When HfAgGa (P-6m2) is calculated with HSE06, the DOS within ~0.2 eV of E_F is 0.413 states/eV per atom and the average Fermi velocity is 5.887 10⁵ m/s. We ran PBEsol on Zn3AgKO4 (#8) (+2.4% (010) biaxial strain, out-of-plane dimension fixed) (remark: without LO-TO splitting) and found that its highest optical phonon frequency at Γ is 546 cm⁻¹. When MoPt2Zn (P4/mmm) is calculated with HSE12+SOC, the lowest zone-center optical phonon frequency (negative if imaginary) is 92.38 cm⁻¹. We ran PBEsol on AuTa (#123) (using the TaPt cell parameters) and found that its DOS within ~0.2 eV of E_F is 0.693 states/eV per atom and its average Fermi velocity is 6.258 10⁵ m/s. When ScInCu2Se3S (#1) is calculated with r2SCAN, the unit cell dimension a is 5.653 angstrom, the unit-cell edge length b is 5.745 angstrom, the lattice parameter c is 7.023 angstrom, the crystallographic density D_x is 4.916 g cm⁻³ and the average nearest-neighbour interatomic distance is 2.389 angstrom. We ran r2SCAN on InZnTi4N2 (#187) (-3% axial strain along [1-100] at fixed cross-section) (remark: without LO-TO splitting) and found that its highest optical phonon frequency at Γ is 636 cm⁻¹. We ran PET-OMat-S (machine-learned potential) on Ga5N4As (#44) and found that its formation enthalpy is -0.31 eV/atom. When Sn2Ni3Cu3 (#69) (under biaxial strain of +1.5% in the (100) plane) is calculated with r2SCAN, the unit cell dimension a is 7.150 angstrom, the unit-cell edge length b is 7.605 angstrom, the lattice parameter c is 7.824 angstrom, the crystallographic density D_x is 9.431 g cm⁻³, the average nearest-neighbour interatomic distance is 2.610 angstrom and the shortest Cu–neighbor distance in the first coordination shell is 2.610 angstrom.